Computed values

Compound; System; Theory; Remark; Result
reduced-density amorphous InGaZnO4 (ρ = 5.24 g cm⁻³); "O atom (bonded to 1 In, 1 Ga and 1 Zn; 3.05 Å from the defect) at interstitial H (charge -1; as a hydroxyl; nearest metals Ga at 2.4 Å, Zn at 2.5 Å, Ga at 3.1 Å, Ga at 3.6 Å and Zn at 3.6 Å)"; HSE06 on r2SCAN geometries; "such values missed their lab check; a learned potential made the glass; it may ionize in a larger cell; metals trap two of the electrons, and in HSE06 such forms are almost never as stable as charge +1; includes a lasting rearrangement of the glass"; quadrupole coupling C_Q of ¹⁷O 5.79 MHz
amorphous In-Ga-Zn oxide (In:Ga:Zn = 4:2:3); "O atom (neighbours Zn at 1.99 Å (which has 4 O), In at 2.07 Å (4 O), In at 2.10 Å (6 O), Zn at 2.47 Å (4 O); 2.62 Å from the defect) at interstitial H (charge -1; as H on metal; nearest metals Zn at 1.7 Å, In at 2.0 Å, Zn at 2.4 Å, Ga at 3.2 Å and In at 3.2 Å)"; LAK on r2SCAN geometries; "such values missed their lab check; a learned potential made the glass; usually not the lowest form at this charge"; "quadrupole coupling C_Q of ¹⁷O 4.83 MHz; field-gradient asymmetry η 0.20"
amorphous Ga-Zn oxide (Ga:Zn = 1:1); "O atom (bonded to 1 Ga and 3 Zn; 2.92 Å from the defect) at an O vacancy holding one H (charge -1; as H on metal; the missing O was bonded to 1 Ga and 3 Zn; nearest metals Ga at 1.5 Å, Zn at 1.7 Å, Zn at 1.8 Å, Zn at 2.0 Å and Ga at 3.3 Å)"; HSE06 on r2SCAN geometries; "such values missed their lab check; a learned potential made the glass; metals trap two of the electrons, and in HSE06 such forms are almost never as stable as charge +1"; quadrupole coupling C_Q of ¹⁷O 2.24 MHz
amorphous InGaZnO_x (In/Ga/Zn molar ratio 2/2/1); "O atom (bonded to 1 In, 2 Ga and 1 Zn; 3.88 Å from the defect) at interstitial H (charge -1; as H on metal; nearest metals In at 1.8 Å, In at 1.9 Å, Ga at 2.7 Å, Ga at 3.2 Å and In at 3.4 Å)"; HSE06 on r2SCAN geometries; "such values missed their lab check; a learned potential made the glass; usually not the lowest form at this charge"; quadrupole coupling C_Q of ¹⁷O -3.37 MHz
amorphous InGaZnO_x (In/Ga/Zn molar ratio 1/3/2); "O atom (bonded to 2 In and 1 Ga; 3.56 Å from the defect) at interstitial H (charge -1; as a hydroxyl; nearest metals Zn at 2.5 Å, In at 2.7 Å, Ga at 2.8 Å, In at 2.8 Å and In at 3.0 Å)"; r2SCAN meta-GGA; "such values missed their lab check; a learned potential made the glass; metals trap two of the electrons, and in HSE06 such forms are almost never as stable as charge +1; includes a lasting rearrangement of the glass"; "quadrupole coupling C_Q of ¹⁷O 5.84 MHz; field-gradient asymmetry η 0.43"
amorphous InGaZnO_x (In/Ga/Zn molar ratio 3/1/1); "O atom (bonded to 4 In; 3.40 Å from the defect) at interstitial H (charge +1; as a hydroxyl; nearest metals In at 2.5 Å, In at 2.8 Å, In at 2.9 Å, In at 3.1 Å and In at 3.1 Å)"; HSE06 on r2SCAN geometries; "such values missed their lab check; a learned potential made the glass"; quadrupole coupling C_Q of ¹⁷O 2.31 MHz
amorphous In-Zn oxide (In:Zn = 1:2); O atom (bonded to 3 In and 1 Zn at 1.95 to 2.26 Å), defect-free, quenched sample 1; r2SCAN with semicore states; "such values missed their lab check; a learned potential made the glass"; quadrupole coupling C_Q of ¹⁷O 2.41 MHz
amorphous InGaZnO_x (In/Ga/Zn molar ratio 1/1/4); "O atom (bonded to 2 In and 2 Zn; 3.74 Å from the defect) at interstitial H (charge +1; as a hydroxyl; nearest metals Ga at 2.5 Å, Zn at 2.5 Å, Zn at 2.6 Å, Zn at 2.7 Å and In at 2.8 Å)"; LAK on r2SCAN geometries; "such values missed their lab check; a learned potential made the glass"; quadrupole coupling C_Q of ¹⁷O 2.54 MHz
amorphous Ga2O3; "O atom (bonded to 3 Ga; 2.55 Å from the defect) at interstitial H (charge +1; as a hydroxyl; nearest metals Ga at 2.4 Å, Ga at 2.6 Å, Ga at 2.6 Å, Ga at 3.1 Å and Ga at 3.4 Å)"; HSE06 on r2SCAN geometries; "such values missed their lab check; a learned potential made the glass; includes a lasting rearrangement of the glass"; quadrupole coupling C_Q of ¹⁷O 5.34 MHz
amorphous indium gallium oxide with an atomic In:Ga ratio of 1:1; O atom (bonded to 1 In and 2 Ga at 1.83 to 2.11 Å), pristine, quenched model 1; r2SCAN with semicore states; "such values missed their lab check; a learned potential made the glass"; quadrupole coupling C_Q of ¹⁷O 5.83 MHz
amorphous InGaZnO_x (In/Ga/Zn molar ratio 4/1/1); "O atom (bonded to 2 In and 1 Zn; 3.98 Å from the defect) at an O vacancy holding one H (charge +1; as H on metal; the missing O was bonded to 4 In; nearest metals In at 2.0 Å, In at 2.3 Å, In at 2.6 Å, In at 2.6 Å and In at 3.5 Å)"; LAK on r2SCAN geometries; "such values missed their lab check; a learned potential made the glass"; quadrupole coupling C_Q of ¹⁷O 5.38 MHz
amorphous In-Ga-Zn oxide (In:Ga:Zn = 3:2:1); "O atom (bonded to 2 In and 2 Ga; to 2 In and 1 Ga without the defect; 3.14 Å from the defect) at an O vacancy holding one H (charge -1; as H on metal; the missing O was bonded to 2 In, 1 Ga and 1 Zn; nearest metals Ga at 2.1 Å, In at 2.1 Å, Zn at 2.4 Å, In at 2.5 Å and In at 3.6 Å)"; HSE06 on r2SCAN geometries; "such values missed their lab check; a learned potential made the glass; metals trap two of the electrons, and in HSE06 such forms are almost never as stable as charge +1; includes a lasting rearrangement of the glass"; quadrupole coupling C_Q of ¹⁷O 3.54 MHz